Compound & System & Functional & Remark & Average ECN of Ca & Average Ca bond length [angstrom] & Average Bader charge on the calcium atoms [e] & min. V_O–Ca spacing [angstrom] & Average change in bond vectors far from the dopants [angstrom] \\
\hline
isolated slab with 6 metal-atom layers built from bulk P42/nmc HfO₂ in the (101) orientation & indexed on a 3.6 × 3.6 × 5.2 Å cell, bare, doped with 1 Ca for Hf and 1 O vacancy per 45 Å² cell, dopants in the second cation layer & r2SCAN+rVV10 & not checked against measurements; the doped film is only metastable & 7.7 & 2.379 & 1.60 & 4.03 & 0.03 \\